Computed values

Compound  System  Functional  Remark  Simultaneous adsorption energy of both reactant molecules (below zero when bound) [eV]
(0001) surface of β-Si3N4 terminated by NH2 (6.0 nm⁻²) and NH (6.0 nm⁻²)  etch step (*N)2(*NH)Si(OCH3) + HF(g) + H2O(g) → (*N)2SiF(OCH3)···*NH2 + H2O(g) (HF adding across the Si-N back bond (to *NH), with H2O as the proton's relay), in-plane cell area of 1.50 nm²  HSE06-D3(BJ)//r2SCAN+rVV10  not checked against measurements  -1.33